DFT results

Within r2SCAN+rVV10, m-ZrO$_{2}$ (P21/c) (coherent with the (001) plane of the polar phase at -1% biaxial strain, in its own most stable orientation) (remark: not checked against measurements) is found to have a computed bandgap of 4.26 eV.
rutile TiO2 with 2 Al for Ti and 1 O vacancy in 8 formula units (lowest arrangement found, (101) film clamped to the lattice of IrO2, space group P1) was studied in DFT (PBEsol) (remark: not checked against measurements), where its computed bandgap equals 2.18 eV.